Simulation summary

formula	space group	system	theory	remark	isotropic ⁶⁹Ga hyperfine coupling a [MHz]	axial ⁶⁹Ga hyperfine coupling b (A∥ = a + 2b) [MHz]
wurtzite GaN	P63mc	Nb on Ga's site, charge +1, spin 1/2, about C1 symmetry, nucleus: Ga with 4 N at 1.93 to 1.97 Å, 3.18 Å from the atom with the most spin	PBEsol on HSE06 geometries	the isotropic part lacks core polarization	146	3.48